Simulation summary

w-AlN with 2.08% of the anion sites occupied by C and 2.08% by O, stress-free Al$_{48}$CN$_{46}$O supercell, coherent polarization reversal via the layered hexagonal structure by HSE06 on r2SCAN+rVV10 geometries (remark: not checked against measurements) → polarisation switching barrier 212.1 meV per formula unit
polar o-phase of Hf$_{0.5}$Zr$_{0.5}$O$_{2}$ (Pca2₁), (101) film, -2% biaxial strain, Hf$_{16}$Zr$_{16}$O$_{64}$ SQS cell, homogeneous polarization switching via Pbcm with O crossing the cation planes by r2SCAN+rVV10 (remark: not checked against measurements) → polarisation switching barrier 125.4 meV per formula unit, P$_{s}$ along c (ΔP/2) 65.5 μC/cm2, spontaneous polarization in the film thickness direction 48.1 μC/cm2
wurtzite GaN with Mg on 8.33% of the cation sites and Hf on 8.33% of the cation sites, (0001) film at +2% biaxial strain, one quasi-random Ga40Mg4Hf4N48 cell, lowest unconstrained path found for polarization reversal in 48 formula units by DFT (r2SCAN) (remark: not checked against measurements) → polarisation switching barrier 89.0 meV per formula unit
wurtzite AlN with 4.17% B and 4.17% Y on the cation sublattice, zero stress, single Al$_{44}$B$_{2}$Y$_{2}$N$_{48}$ SQS, homogeneous polarization switching via the nonpolar h-BN-like phase by DFT-PBEsol (remark: not checked against measurements) → polarisation switching barrier 225.9 meV per formula unit, energy of the switched state relative to the initial state, with the dopant sites unchanged -4.4 meV per formula unit
polar orthorhombic (Pca21) ZrO2 with Be on 3.12% of the cation sites and compensating vacancies on 1.56% of the O sites, (111) film at +2% biaxial strain, one quasi-random Zr31BeO63 cell, uniform polarization reversal with the polar and spacer layers swapping roles by r2SCAN+rVV10 (remark: not checked against measurements) → polarisation switching barrier 26.9 meV per formula unit, energy of the switched state relative to the initial state, with the dopant sites unchanged -0.3 meV per formula unit, P$_{s}$ along c (ΔP/2) 39.5 μC/cm2, spontaneous polarization in the film thickness direction 22.6 μC/cm2
wurtzite AlN with 16.7% Ca and 16.7% Ti on the cation sublattice, (0001) film, +1% biaxial strain, one Al$_{32}$Ca$_{8}$Ti$_{8}$N$_{48}$ SQS, lowest-barrier unconstrained switching path found, 48 f.u. by DFT-PBEsol (remark: not checked against measurements) → polarisation switching barrier 45.4 meV per formula unit
polar orthorhombic (Pca21) HfO$_{2}$ with Er on 6.25% of the cation sites and compensating vacancies on 1.56% of the O sites, (111) film, -2% biaxial strain, one Hf$_{30}$Er$_{2}$O$_{63}$ SQS, lowest-barrier unconstrained switching path found, 32 f.u. by r2SCAN+rVV10 (remark: not checked against measurements) → polarisation switching barrier 35.9 meV per formula unit
Ba,Ta-codoped polar orthorhombic Hf$_{0.5}$Zr$_{0.5}$O$_{2}$ (Pca2₁) with 6.25% Ba and 12.5% Ta on the cation sites, zero stress, one Hf$_{13}$Zr$_{13}$Ta$_{4}$Ba$_{2}$O$_{64}$ SQS supercell, coherent switching path through the t-phase by r2SCAN+rVV10 (remark: not checked against measurements) → polarisation switching barrier 41.8 meV per formula unit, energy of the switched state relative to the initial state, with the dopant sites unchanged -16.9 meV per formula unit, P$_{s}$ along c (ΔP/2) 53.2 μC/cm2